{"compound": "CuPt-ordered GaAlAs2", "space_group": "R3m", "system": "(11-20) surface, 12.0 Å film", "method": "PBEsol", "mean NN distance [angstrom]": 2.448, "film thickness (nucleus to nucleus) [angstrom]": 10.55, "shortest interatomic contact [angstrom]": 2.429}
{"compound": "GaS", "space_group": "R-3m, no. 166", "system": "freestanding sheet, thickness of 4 layers", "method": "r2SCAN+rVV10", "conduction band minimum below the vacuum level [eV]": 3.8}
{"compound": "Al6P5As", "space_group": "P3m1, no. 156", "system": "neutral missing phosphorus atom (site 2 of 5), supercell size: 36 atoms", "method": "PBE", "maximum local spin moment [μB]": 0.068}
{"compound": "IrAsI", "space_group": "P3m1, no. 156", "method": "optB88-vdW", "min. optical phonon freq. at Γ (imag. as negative) [cm⁻¹]": 90.77}
{"compound": "MnVInB2", "space_group": "C2/m, no. 12", "method": "PBEsol", "volume per atom [A^3/atom]": 11}
{"compound": "Ga3PAsSb (11-20) surface", "space_group": "P3m1, no. 156", "system": "4.0 Å thick", "method": "PBE", "calculated bandgap [eV]": 1.5}
{"compound": "CdCaAsCl (11-20) surface", "space_group": "P-6m2, no. 187", "system": "4.7 Å thick", "method": "PBE", "E_surf [J/m2]": 0.1}
{"compound": "In3GaSe3S", "space_group": "Pm, no. 6", "system": "freestanding sheet, thickness of 2 layers", "method": "LDA", "calculated bandgap [eV]": 1.0}
{"compound": "ZrNbMo2S8", "space_group": "P3m1, no. 156", "system": "indium-for-molybdenum substitution (site 2 of 2), substituted fraction x = 1/6", "method": "MACE-MPA-0 (machine-learned potential)", "remark": "doubtful: it includes the strain energy of another functional's geometry", "substitutional energy [eV]": 3.3}
{"compound": "gamma-brass Au5Cd8", "system": "gallium-for-gold substitution (13-fold site), substituted fraction x = 1/10", "method": "PBE", "remark": "doubtful", "density of electronic states g(E) within roughly 0.4 eV on either side of the Fermi level [states/eV per atom]": 0.210}
{"compound": "ordered MoS1.25Se0.75", "space_group": "Pm, no. 6", "method": "PBEsol", "calculated bandgap [eV]": 0.6}
{"compound": "In2PSb", "space_group": "R-3m", "system": "(11-20) surface, 5.9 Å film", "method": "MACE-MPA-0 (machine-learned potential)", "E_surf [J/m2]": 0.3}
{"compound": "rock-salt MgSe (110) surface", "space_group": "Fm-3m, no. 225", "system": "5.8 Å thick", "method": "PBEsol", "conduction band minimum below the vacuum level [eV]": 4.4}
{"compound": "CSi7", "space_group": "P3m1, no. 156", "method": "PBEsol", "volume per atom [A^3/atom]": 18}
{"compound": "Hf2Ag (001) surface", "space_group": "I4/mmm, no. 139", "system": "11.8 Å thick", "method": "SevenNet-l3i5 (machine-learned potential)", "E_surf [J/m2]": 2.1}
{"compound": "rock-salt ScN", "system": "neutral missing scandium atom, N-rich limit, 32-atom supercell", "method": "PET-MAD-S 1.6 (machine-learned potential)", "defect formation energy [eV]": 4.3}